First-principles data

MgCdTe2 (P-4m2), Cd and Mg on each other's sites, charge: 0 by r²SCAN+rVV10 => energy required to interchange two atoms on nearby lattice sites -0.01 eV
Sc5S6 (C2/m), dilute Zr replacing Sc (Zr_Sc) by r2SCAN meta-GGA (remark: with a chemical potential of -2.12 eV for the replaced atom) => solution energy relative to the elemental solute -1.18 eV
Zn3BeO4 (Pmn21), (010) surface, ending in Zn2O2 over BeO, from the bulk band edges by HSE06 hybrid DFT => EA 3.56 eV
Ca2MgAs2 (Cmc2_1), O replacing As (O_As), Wyckoff position 4a at (0, 0.18, 0.75), chemical potentials most favourable to the defect by r²SCAN+rVV10 with HSE06 band edges => formation energy with the Fermi level at midgap 1.65 eV
(LuxSc1−x)2Si2O7 (x = 0.65) (C2/m), substitutionally disordered alloy by HSE06 hybrid DFT => calculated E_g 6.61 eV
Ag2BeGeS4 (I-4), S on Ge's site by HSE06 hybrid DFT => (2+/+) charge transition level above the VBM 0.09 eV, (2+/+) charge transition level below the CBM 2.57 eV, (+/0) charge transition level above the VBM 1.18 eV, (+/0) charge transition level below the CBM 1.48 eV, (0/−) charge transition level above the VBM 1.20 eV, (0/−) charge transition level below the CBM 1.45 eV
ordered Hf0.5Ti0.5N (P4/mmm), neutral Hf vacancy (V_Hf), hafnium-rich environment by r2SCAN meta-GGA => unrelaxed defect formation energy 3.86 eV, net magnetic moment change Δμ 0.0 μ_B
NpS2Cl2 (C2/m) by r²SCAN+rVV10 => calculated band gap energy E_g of the free-standing monolayer 1.16 eV, calculated smallest direct gap of the isolated layer 1.17 eV, calculated energy gap of an isolated layer including spin–orbit effects 1.10 eV
β-Si3N4 (P63/m), Al on Si's site next to Ti on Si's site by PBE0 => binding energy (positive = bound) for Al_Si^{×} + Ti_Si^{×} → (Al_Si–Ti_Si)^{×} -0.03 eV, binding energy (positive = bound) for Al_Si′ + Ti_Si^{×} → (Al_Si–Ti_Si)′ 0.02 eV, binding energy (positive = bound) for Al_Si′ + Ti_Si′ → (Al_Si–Ti_Si)′′ -0.69 eV
Ru2Si3 (Pbcn), C on Si's site, site 8d at 0.13 0.4 0.4, in the growth that favours it most by r²SCAN with HSE06 band edges => energy of formation for net charge -4 with the electron chemical potential at the VBM 7.83 eV
LaAg(SeO4)2 (P-1), (01-1) surface, ending in O over half a plane of O, LaSe and O by r2SCAN meta-GGA => E_surf 0.42 J/m2
AlSiO3 (P-31m), N replacing O (N_O) by r²SCAN with HSE06 band edges => PL FWHM (300 K, electron capture, initial charge 0) 0.78 eV